Simulation summary

orthorhombic cobalt monoboride (CoB) [Cmcm, No. 63] (+2.25% shear deformation between [010] and [100]) was studied in GGA-PBEsol, where its density of states within about 0.2 eV of the Fermi level equals 0.350 states/eV per atom, its mean Fermi velocity equals 3.226 10⁵ m/s, its energy relative to the unstrained cell equals 1.902 meV/atom and its shear stress equals 3.585 GPa.
ZnGe2O5 [C2/c] was studied in SevenNet-0 (machine-learned potential), where its volume equals 11.8 Å³ per atom.
tetragonal RbKCa2Sb2 [P4mm, No. 99] was studied in evGW0@PBEsol, where its theoretical band gap equals 2.31 eV.
Within r²SCAN, tetragonal yttrium disilicide (YSi2) [I4/mmm, No. 139] is found to have an energy of formation of -0.26 eV per atom.
Within LDA, AuPd [Pmmn] is found to have a density of states within about 0.2 eV of the Fermi level of 0.984 states/eV per atom.
Within LDA, tetragonal KCo2As2 [I4/mmm, No. 139] is found to have a density of states within about 0.2 eV of the Fermi level of 0.497 states/eV per atom.
trigonal TiWSe2Te2 [P3m1, No. 156] was studied in r²SCAN+rVV10 (remark: without LO-TO splitting), where its top optical phonon equals 327 cm⁻¹.
Within GGA-PBEsol, Au3VSe4 [P-43m] (+1.5% biaxial strain in the (110) plane) is found to have a volume of 26.7 Å³ per atom.
Within GGA-PBEsol, trigonal Cd5ZnS5Se [P3m1, No. 156] is found to have a hole mass (harmonic mean over directions) of 0.306 m_e, a shear modulus (Hill average) of 18.53 GPa, a Young's modulus (Hill average) of 50.51 GPa, an elastic constant C11 of 86.67 GPa and an elastic constant C12 of 51.01 GPa.
tetragonal CaRuAl2 [P4/mmm, No. 123] (at the lattice parameters of CaRuGa2) was studied in HSE, where its density of states within about 0.2 eV of the Fermi level equals 0.290 states/eV per atom and its mean Fermi velocity equals 6.423 10⁵ m/s.
MgBr2 [P63mc] was studied in r²SCAN+D3(BJ) (remark: without LO-TO splitting), where its top optical phonon equals 341 cm⁻¹.
Within PBEsol+D3, Sr2SnTe3Se [Ama2] is found to have a theoretical band gap of 1.24 eV.
cubic NbCu3 [Pm-3m, No. 221] was studied in RPA@PBEsol (remark: doubtful: it includes the strain energy of another functional's geometry), where its energy of formation equals 0.35 eV per atom.
Within r²SCAN, rhombohedral ScAlPAs [R3m, No. 160] is found to have a volume of 24.4 Å³ per atom.
rhombohedral ScZrP2 [R-3m, No. 166] was studied in PET-OMAD-S (machine-learned potential), where its elastic constant C44 equals 100.2 GPa, its Poisson's ratio (Hill average) equals 0.271, its longitudinal speed of sound in a polycrystal equals 6.709 km/s, its transverse speed of sound in a polycrystal equals 3.762 km/s and its elastic Debye temperature equals 476.5 K.
Within r²SCAN, monoclinic MgCdTeS [Pm, No. 6] (+5.4% shear deformation between [001] and [010]) is found to have an energy relative to the unstrained cell of 3.190 meV/atom and a shear stress of 0.644 GPa.
Within GGA-PBEsol, orthorhombic Mg3Hf2TiIr3Al3 [Imm2, No. 44] (ε_biax = +1.5% in the (001) plane) is found to have a lowest optical phonon at the zone centre (negative if imaginary) of 74.17 cm⁻¹.
Within GGA-PBEsol, tetragonal beryllium oxide (BeO) [P4_2/mnm, No. 136] (uniaxially strained by +1% along [001]) is found to have a theoretical smallest direct gap of 7.162 eV. When unstrained BeO (P63mc) is measured, the band gap is 10.5 eV (300 K, average over anisotropy).
trigonal CrZrAs2 [P-3m1, No. 164] was studied in SevenNet-0 (machine-learned potential), where its bulk modulus equals 117 GPa.
Within PET-OMat-S (machine-learned potential), tetragonal HfNbO4 [I4_1md, No. 109] is found to have an elastic constant C44 of 79.56 GPa, a Poisson's ratio (Hill average) of 0.327, a longitudinal speed of sound in a polycrystal of 6.550 km/s, a transverse speed of sound in a polycrystal of 3.320 km/s and an elastic Debye temperature of 476.5 K.
CdGe2As2 [R-3m] was studied in LDA, where its volume equals 20.1 Å³ per atom.
Within BLYP, hexagonal TiTaInC [P-6m2, No. 187] is found to have an energy of formation of -0.55 eV per atom.
monoclinic V10CoNi [C2/m, No. 12] was studied in LDA, where its density of states within about 0.4 eV of the Fermi level equals 1.230 states/eV per atom.
Within GGA-PBEsol, tetragonal Zn2SnGeN4 [I-4, No. 82] (uniaxially strained by +1% along [001]) is found to have an energy relative to the unstrained cell of 0.500 meV/atom and a uniaxial stress, positive in tension of 1.320 GPa.
Within GGA-PBEsol, orthorhombic SnGe5C2 [Cmm2, No. 35] (pressure: 8 GPa) is found to have a volume of 16.5 Å³ per atom.
Within GGA-PBEsol, C15 TaV2 [Fd-3m, No. 227] (ε_biax = +1.6% in the (111) plane) (remark: without LO-TO splitting) is found to have a top optical phonon of 366 cm⁻¹.
Within PET-OMat-S (machine-learned potential), ZnPb2HgS4 [P-42m] is found to have an energy of formation of -0.36 eV per atom.
tetragonal Hf2SiPTe2 [P-4m2, No. 115] was studied in r²SCAN+D3(BJ), where its lowest optical phonon at the zone centre (negative if imaginary) equals 60.99 cm⁻¹.
Within GGA-PBEsol, tetragonal AgGa4AlS8 [P-42m, No. 111] (remark: doubtful) is found to have a hole mass (harmonic mean over directions) of 1.055 m_e.
orthorhombic AgInSb [Ima2, No. 46] was studied in PET-OMAD-S (machine-learned potential), where its energy of formation equals 0.01 eV per atom.
Within MS-B86bl, V2Rh3 [Immm] (at 16 GPa) is found to have a density of states within about 0.2 eV of the Fermi level of 0.931 states/eV per atom.
Within GGA-PBEsol, Heusler ZrNi2In [Fm-3m, No. 225] (remark: without LO-TO splitting) is found to have a top optical phonon of 202 cm⁻¹.